Computed values

formula & space group & system & method & remark & electron work function [eV] \\
\hline
tetragonal MgAu2Bi (110) surface & P4/mmm, No. 123 & 7.3 Å film & PBEsol+D3 & doubtful & 4.32 \\
NiV2O6 & Amm2 & (010) surface, 8.0 Å film & PBEsol & doubtful & 6.56 \\
tetragonal LaRhGa (100) surface & P4/nmm, No. 129 & 10.7 Å film & HSE12s & - & 3.20 \\
tetragonal TiMoN (100) surface & P4/nmm, No. 129 & 7.6 Å film & r2SCAN & - & 3.48 \\
orthorhombic Sc3Cu (001) surface & Pnma, No. 62 & 9.0 Å film & PBEsol & - & 3.79 \\
monoclinic Sc5SeS5 (100) surface & C2/m, No. 12 & 16.4 Å film & HISS & - & 3.23 \\
PtAu3 & - & (110)-cut slab, about 8 Å thick ({100} on the underlying cubic axes) & r2SCAN & - & 5.29 \\
SbSeO & - & Sb-site Te in a sheet, 1 in 10 & mBEEF & - & 5.07 \\
Te2As2Se & - & Bi substituting for Te in a sheet, 1 in 24 & r2SCAN+D3(BJ) & doubtful & 5.10 \\
H2V2O5 & C2/m & (100) surface, 6.0 Å film & PBEsol & - & 4.79 \\
orthorhombic ScAlGe (100) surface & Cmcm, No. 63 & 7.9 Å film & PBEsol & - & 3.92 \\
triclinic RuP3 (001) surface & P-1, No. 2 & 10.9 Å film & HSE06 & doubtful & 5.21 \\